Calculated properties

When Ga3In4N7 in No. 119 is calculated with MACE-MPA-0 (machine-learned potential), the bulk elastic modulus is 124 GPa.
When SnIrMg in No. 129 is calculated with GGA-PBEsol, the bulk elastic modulus is 96 GPa.
When RbAg2AuSe2 in C2/m is calculated with vdW-DF (remark: doubtful: it relaxed to a cell whose proportions differ from the given one's by over 8%), the bulk elastic modulus is 19 GPa.
We ran MACE-MPA-0 (machine-learned potential) on GaIn6B3P4As6 in No. 5 and found that its bulk elastic modulus is 68 GPa.
We ran MACE-MPA-0 (machine-learned potential) on Al2NiPd3Zr2 in No. 156 and found that its bulk elastic modulus is 142 GPa.
We ran vdW-DF-C09 on Pd2SrP4 in No. 139 and found that its bulk elastic modulus is 101 GPa.
When La2FeCoCGe2 in Cm is calculated with PET-OMat-S (machine-learned potential), the bulk elastic modulus is 84 GPa.
We ran GGA-PBEsol on AlZnHf4N2 in No. 187 and found that its bulk elastic modulus is 160 GPa.
When Hf3Zr3FeSn2 in P-62m is calculated with PET-OMat-S (machine-learned potential), the bulk elastic modulus is 109 GPa.
When SrCa3Zr4N8 in C2/m is calculated with GGA-PBEsol, the bulk elastic modulus is 174 GPa.
We ran PET-OMat-S+D3(BJ) (machine-learned potential) on MnMg2Se3 in No. 44 (remark: not the ground state) and found that its bulk elastic modulus is 51 GPa.
When KMgSbBr2Cl4 in C2 is calculated with HSE, the bulk elastic modulus is 15 GPa.
When ZnSrSi in No. 187 is calculated with GGA-PBEsol, the bulk elastic modulus is 56 GPa.
When Ga6PtNi3La in No. 38 is calculated with SevenNet-0 (machine-learned potential), the bulk elastic modulus is 115 GPa.
We ran PET-MAD-S 1.6 (machine-learned potential) on Pd10ScLaGe4 in No. 12 and found that its bulk elastic modulus is 131 GPa.
When Ta3TeSe5 in No. 8 is calculated with r2SCAN+D3(BJ), the bulk elastic modulus is 41 GPa.
When Y4SbP2Bi in P4/mmm is calculated with PET-OMat-S (machine-learned potential), the bulk elastic modulus is 67 GPa.
When Sn3Si4C3 in Cm is calculated with PET-MAD-S 1.6 (machine-learned potential), the bulk elastic modulus is 112 GPa.
We ran HSE on AlRuBa2O6 in No. 225 (remark: not the ground state) and found that its bulk elastic modulus is 177 GPa.
When AuCsClF2 in No. 12 is calculated with PET-MAD-S 1.6 (machine-learned potential), the bulk elastic modulus is 12 GPa.
When RuMo8 in No. 139 is calculated with GGA-PBEsol, the bulk elastic modulus is 283 GPa.
When CsHO in Cmc21 is calculated with PET-MAD-S 1.6 (machine-learned potential), the bulk elastic modulus is 21 GPa.
When In2SrO4 in No. 227 is calculated with r²SCAN, the bulk elastic modulus is 129 GPa.
We ran GGA-PBEsol on Na6H2Cl3F in No. 8 and found that its bulk elastic modulus is 25 GPa.
We ran GGA-PBEsol on Fe7Co5PdNi in P4mm and found that its bulk elastic modulus is 211 GPa.
We ran PET-MAD-S 1.6 (machine-learned potential) on Ru5Ta2As in No. 55 and found that its bulk elastic modulus is 227 GPa.
When La4HfZrRu2As4O4 in I-42m is calculated with MACE-MPA-0 (machine-learned potential), the bulk elastic modulus is 100 GPa.
When Cd2Mg2Se3Te in No. 5 is calculated with MACE-MPA-0 (machine-learned potential), the bulk elastic modulus is 40 GPa.
When Ag6RbCsSe4 in No. 8 is calculated with PET-OMat-S (machine-learned potential), the bulk elastic modulus is 26 GPa.
We ran GGA-PBEsol on Sn2PdSc3 in No. 123 and found that its bulk elastic modulus is 86 GPa.
We ran MACE-MPA-0 (machine-learned potential) on HfCu2S2Se in No. 12 and found that its bulk elastic modulus is 44 GPa.
When Sc6Bi2Se11S in Pm is calculated with PET-OMat-S (machine-learned potential), the bulk elastic modulus is 52 GPa.